{"compound": "La + W system (two neutral atoms in free space)", "system": "lowest state found, impact parameter b = 0, vs. Ecm", "method": "scalar-relativistic MP2", "remark": "not checked against measurements; lacks spin-orbit coupling, which matters here", "distance of closest approach r0 at E = 30 eV [Å]": 1.484, "distance of closest approach r0 at E = 100 eV [Å]": 1.242}
{"compound": "an isolated pair of neutral Ge and Nb atoms", "system": "lowest electronic state found, head-on collision, by centre-of-mass energy", "method": "scalar-relativistic CCSD(T)", "remark": "not checked against measurements", "distance of closest approach r0 at E = 1 eV [Å]": 1.835, "distance of closest approach r0 at E = 3 eV [Å]": 1.752, "distance of closest approach r0 at E = 10 eV [Å]": 1.587, "distance of closest approach r0 at E = 30 eV [Å]": 1.365, "distance of closest approach r0 at E = 100 eV [Å]": 1.094, "distance of closest approach r0 at E = 300 eV [Å]": 0.844}
{"compound": "an isolated pair of neutral Cr and W atoms", "system": "lowest electronic state found, head-on collision, by centre-of-mass energy", "method": "scalar-relativistic LDA", "remark": "not checked against measurements", "distance of closest approach r0 at E = 300 eV [Å]": 0.833, "distance of closest approach r0 at E = 1000 eV [Å]": 0.629, "distance of closest approach r0 at E = 3000 eV [Å]": 0.4537}
{"compound": "an isolated pair of neutral Ti and Hf atoms", "system": "lowest electronic state found, head-on collision, by centre-of-mass energy", "method": "scalar-relativistic Hartree-Fock", "remark": "not checked against measurements; lacks spin-orbit coupling, which matters here", "distance of closest approach r0 at E = 10 eV [Å]": 1.630, "distance of closest approach r0 at E = 30 eV [Å]": 1.355, "distance of closest approach r0 at E = 100 eV [Å]": 1.072}
{"compound": "Ar + Y system (two neutral atoms in free space)", "system": "lowest state found, impact parameter b = 0, vs. Ecm", "method": "scalar-relativistic MP2", "remark": "not checked against measurements", "distance of closest approach r0 at E = 1000 eV [Å]": 0.547, "distance of closest approach r0 at E = 3000 eV [Å]": 0.374}
{"compound": "Zn + Sn system (two neutral atoms in free space)", "system": "lowest state found, impact parameter b = 0, vs. Ecm", "method": "scalar-relativistic r2SCAN", "remark": "not checked against measurements", "distance of closest approach r0 at E = 1000 eV [Å]": 0.631, "distance of closest approach r0 at E = 3000 eV [Å]": 0.4553}
{"compound": "Ni + Ta system (two neutral atoms in free space)", "system": "lowest state found, impact parameter b = 0, vs. Ecm", "method": "scalar-relativistic MP2", "remark": "not checked against measurements; lacks spin-orbit coupling, which matters here; far from CCSD(T), as second order isn't enough", "distance of closest approach r0 at E = 1 eV [Å]": 1.605, "distance of closest approach r0 at E = 3 eV [Å]": 1.535, "distance of closest approach r0 at E = 10 eV [Å]": 1.414}
{"compound": "Ga + Rh system (two neutral atoms in free space)", "system": "lowest state found, impact parameter b = 0, vs. Ecm", "method": "scalar-relativistic MP2", "remark": "not checked against measurements", "distance of closest approach r0 at E = 30 eV [Å]": 1.319, "distance of closest approach r0 at E = 100 eV [Å]": 1.082, "distance of closest approach r0 at E = 300 eV [Å]": 0.846}